Calculated properties

## In-Ga-Zn oxide (amorphous, 1:3:2 metal atomic ratio), O atom (neighbours Ga at 1.85 Å (which has 4 O), Ga at 1.87 Å (3 O), In at 2.19 Å (5 O); 2.65 Å from the defect) at an O vacancy (charge +1; the missing O was bonded to 3 In and 1 Ga; nearest metals Ga at 1.8 Å, In at 2.4 Å, In at 2.5 Å, In at 2.6 Å and Zn at 3.0 Å)
HSE06 on r2SCAN geometries results
remark: not checked against measurements; a learned potential made the glass; this form is never the stable one in HSE06
isotropic ¹⁷O hyperfine coupling: -66.4 MHz
principal ¹⁷O hyperfine value (smallest in size): -57.3 MHz
principal ¹⁷O hyperfine value (middle in size): -57.5 MHz
principal ¹⁷O hyperfine value (largest in size): -84.4 MHz

## third intermediate in the aqueous cleavage of the Si-O bond of SiF3-OGe(OH)3 (a cluster model of SiGe's oxide) by H3PO4, 3 further explicit waters, etchant at 1 mol/L, associative path; at this point: adduct
ωB97M-V/SMD//B3LYP-D4 results
Si-O Wiberg bond order (bond to the leaving group): 0.41
intrinsic atomic orbital charge on the central Si: 1.97 e
intrinsic atomic orbital charge on the leaving O: -0.80 e

## Y_Al near the a-Al₂O₃/a-In₃GaZn₂O₈ interface, interface 1, depth 0.5 Å into a-In₃GaZn₂O₈, 5 oxygen neighbors
TASK results
remark: one site in one model; shallow levels aren't counted
stable charge across the gap of amorphous In3GaZn2O8: 0.00 e

## m-HfO₂ (space group P21/c) with substitutional Y at 3.12% and Gd at 3.12% of cation sites plus charge-compensating vacancies at 1.56% of O sites, 0 GPa, Hf₃₀YGdO₆₃ quasirandom supercell, single configuration
DFT-LDA results
remark: not checked against measurements
shortest edge of the pseudocubic cell: 5.073 Å
middle edge of the pseudocubic cell: 5.157 Å
longest edge of the pseudocubic cell: 5.235 Å

## cubic zirconium nitride (ZrN) in Fm3̄m, isolated 1.83 nm thick (100) slab, 8 atomic layers thick, [001] transport direction, T = 300 K
RPBE on rescaled r2SCAN geometries results
remark: not checked against measurements
ballistic conductance per width (Fermi level shifted by -0.2 eV): 21.3 G₀/nm
ballistic conductance per width (Fermi level shifted by -0.1 eV): 21.6 G₀/nm
ballistic conductance per width (Fermi level shifted by +0.1 eV): 22.4 G₀/nm
ballistic conductance per width (Fermi level shifted by +0.2 eV): 23.4 G₀/nm

## the 180° domain wall on (11-20) in wurtzite SiC, the armchair inversion boundary
LDA on r2SCAN+rVV10 geometries results
remark: not checked against measurements
wall energy: 564.9 mJ/m²
barrier for the whole wall to move one step: 561.4 mJ/m²

## MgCp2 adsorbed on Ru(0001), with a full layer of H in fcc hollows, coverage 0.99 per nm², intact
r2SCAN+rVV10 results
deformation energy of the surface: 0.00 eV
deformation energy of the adsorbate: 0.00 eV
interaction energy of the deformed adsorbate and surface: -0.62 eV
nonlocal dispersion term of the adsorption energy: -0.45 eV

## an extra Cu atom in amorphous WO3, charge +2, Fermi level at mid-gap, mean over cells' lowest sites
DD-PBE0 on r2SCAN geometries results
remark: not checked against measurements; a learned potential made the glass; the glass settled further in some cells
solution energy (against a free Cu atom): -6.41 eV

## bare W(110), reaction Hf(NMe2)4 → Hf(NMe2)3* + NMe2* (Hf(NMe2)4 = tetrakis(dimethylamido)hafnium) at a full inhibitor layer of butylamine (bound by BuNH2 → C4H10N* + ½ H2; 6.1 per nm²), less one molecule per cell,, 1.48 nm² cell, gas at 10 Pa
transition-state theory on r2SCAN+rVV10 results
remark: not checked against measurements; from a constrained structure, not a true saddle; the final products' energy is unknown; with estimated vibrations
log10 of the net rate per site in s⁻¹, ignoring competing reactions (150 °C): -75.2
log10 of the net rate per site in s⁻¹, ignoring competing reactions (250 °C): -62.1
log10 of the net rate per site in s⁻¹, ignoring competing reactions (350 °C): -53.3

## gallium phosphide (GaP), H-for-P substitution, q = 0, H displaced into an interstitial–vacancy-like geometry, n_def = 1 × 10²⁰ cm⁻³
PBEsol (partly with r2SCAN force constants) + T-matrix and Boltzmann transport results
remark: the same calculation in r2SCAN missed its lab check
reduction of the lattice thermal conductivity at 300 K: 69 %
added thermal resistivity at 300 K: 23 m K/kW

## Si(100)-(2×1):H surface (one H per dimer atom) after substitution of F for H at 3.4 sites/nm², recoil ejection of SiF from the surface, SiF group with 3 Si–Si bonds to the solid and its Si at 1.51 Å below the outermost atom, launched as a whole along the outward normal, 1.18 nm² surface cell, T = 0 K
r2SCAN molecular dynamics results
remark: this method missed its lab check on differences between elements' cohesive energies; the threshold for a recoil of one of its atoms alone could be quite different
threshold recoil energy: 8.46 eV
ratio of the threshold recoil energy to the frozen-atom removal energy: 1.32

## clean monoclinic ZrO₂(1̄11) surface, Cl atom (in Cl4Si2; bonded to Si; Cl-Si 2.05 Å) of reacted Si2Cl6 (split into Cl4Si2 (on O and Zr) and 2 × Cl (on Zr)), adsorbate coverage of 0.75 per nm²
r2SCAN ΔSCF on r2SCAN+rVV10 geometries results
remark: its lab check passed, but had no case like this; other products may be lower
core-level Cl 2p3/2 binding energy (from the vacuum level of the adsorbate-free surface, calibrated to one measured line): 205.70 eV

## gaseous ZnH(CH3)
ωB97X-D3(BJ) results
dipole moment: 0.52 D

## α-cristobalite SiO₂(101) surface with 4.9 single silanol groups per nm², Ta atom (in C6H19N3OTa; bonded to 3 N and O, and to O of the surface) of the adsorbed product of the step O-Ta(NMe2)4* + H2O → O-Ta(NMe2)3(OH)* + HNMe2 (earlier: Ta(NMe2)5 binds at O-H and loses NMe2 as HNMe2), adsorbate coverage of 0.61 per nm²
r2SCAN+rVV10 results
remark: the product may have lower forms
shortest bond length Ta-N: 1.94 Å
longest bond length Ta-N: 2.00 Å
bond length Ta-O: 2.09 Å
bond length Ta-O (to the surface): 1.96 Å
height above the adsorbate-free surface's top heavy atom: 1.9 Å

## trigonal ditantalum nitride (Ta₂N) in P3̄1m, Cl interstitial, energetically most favorable site, Cl from gaseous Cl₂ dislodges N and takes its place, 6 Ta and 1 N around Cl, host N moved off regular sites
r2SCAN meta-GGA results
remark: not checked against measurements; the lowest interstitial has a host atom off its site, which may take a high barrier to reach
solution energy (without zero-point energy): 5.33 eV
solution energy (with zero-point energy): 5.38 eV

## a-InGaZnO₄ at a low density of 4.75 g/cm³, O atom (of a hydroxyl; neighbours Ga at 1.93 Å (which has 4 O), Zn at 2.18 Å (4 O); H at 0.975 Å; 0.98 Å from the defect) at interstitial H (charge +1; as a hydroxyl; nearest metals Ga at 2.4 Å, Zn at 2.5 Å, Zn at 2.7 Å, Zn at 2.7 Å and Zn at 3.2 Å)
LAK ΔSCF on r2SCAN geometries results
remark: a learned potential made the glass; without the cell's charged background, about 0.2 eV higher per unit of positive charge
core-level O 1s binding-energy shift (relative to its element's mean in the defect-free film): 1.82 eV